When an O atom (bonded to 2 Ga and 1 Zn; 3.37 Å from the defect) at interstitial H (charge -1; as a hydroxyl; nearest metals Ga at 2.4 Å, Zn at 2.4 Å, Ga at 2.7 Å, Ga at 2.9 Å and Ga at 2.9 Å) in amorphous Ga-Zn-O with Ga:Zn = 2:1 is calculated with HSE06 on r²SCAN geometries (remark: such values missed their lab check; a learned potential made the glass; metals trap two of the electrons, and in HSE06 such forms are almost never as stable as charge +1; includes a lasting rearrangement of the glass), the C_Q (e²qQ/h) of ¹⁷O is 6.04 MHz.